Computed values

compound & space group & theory & result \\
\hline
Mo3V8 & C2/m, monoclinic & r2SCAN & mean V Bader volume 12.0 Å³; mean Mo Bader volume 18.7 Å³ \\
FrMoF4 & P4/mbm & r2SCAN+U & mean Fr Bader volume 38.1 Å³; mean Mo Bader volume 12.9 Å³; mean F Bader volume 15.4 Å³ \\